First-principles data

Task: estimate the r2SCAN result for In for Si in plane 5 (site 1, with 4 Si as neighbours) at a contact of amorphous Mo0.33Si0.67 on Si, sample 4.
Answer: excess volume introduced by the dopant 6.03 Å³, residual energy after dopant removal 0.00048 eV and magnitude of the residual volume change after removing the dopant 0.12 Å³

Q: What does r2SCAN give for an amorphous Ti0.50Si0.50 contact on Si (sample 14) with B in place of the Si atom at site 2 in the film (adjacent to 4 Ti and 2 Si)?
A: The excess volume introduced by the dopant is -5.29 Å³, the residual energy after dopant removal is 7e-05 eV and the magnitude of the residual volume change after removing the dopant is 0.24 Å³.

Q: What does r2SCAN give for the Ga_Si defect coordinated to 2 Ge and 2 Si at site 1 in plane 4 of Si0.5Ge0.5/a-Ti0.62(Si,Ge)0.38 junction sample 1?
A: The excess volume introduced by the dopant is 1.32 Å³, the residual energy after dopant removal is 0.00017 eV and the magnitude of the residual volume change after removing the dopant is 0.087 Å³.

Q: What does r2SCAN give for a-Ti0.33Si0.67/Si (contact sample 4, dopant: S_Si, plane 2, site 4, NN: 4 Si)?
A: The excess volume introduced by the dopant is -1.89 Å³, the residual energy after dopant removal is 0.00057 eV and the magnitude of the residual volume change after removing the dopant is 0.0024 Å³.

Task: estimate the r2SCAN result for As for Si in plane 2 (site 3, with 2 Ti, 1 Ge and 3 Si as neighbours) at a contact of amorphous Ti0.62(Si,Ge)0.38 on Si0.5Ge0.5, sample 4.
Answer: excess volume introduced by the dopant 5.45 Å³, residual energy after dopant removal 0.00045 eV and magnitude of the residual volume change after removing the dopant 0.14 Å³

Task: estimate the r2SCAN result for an amorphous Ti0.50Si0.50 contact on Si (sample 14) with P in place of the Si atom at site 11 in the film (adjacent to 8 Ti and 1 Si).
Answer: excess volume introduced by the dopant -1.52 Å³, residual energy after dopant removal -0.00031 eV and magnitude of the residual volume change after removing the dopant 0.041 Å³

Task: estimate the r2SCAN result for the Sn-doped a-Ti0.33Si0.67 contact on Si (sample 3, dopant on Si site 1 in the film, next to 4 Si).
Answer: excess volume introduced by the dopant 8.40 Å³, residual energy after dopant removal 0.00063 eV and magnitude of the residual volume change after removing the dopant 0.23 Å³

Q: What does r2SCAN give for As for Si in plane 3 (site 4, with 4 Si as neighbours) at a contact of amorphous Ti0.50Si0.50 on Si, sample 26?
A: The excess volume introduced by the dopant is 4.67 Å³, the residual energy after dopant removal is 0.0010 eV and the magnitude of the residual volume change after removing the dopant is 0.37 Å³.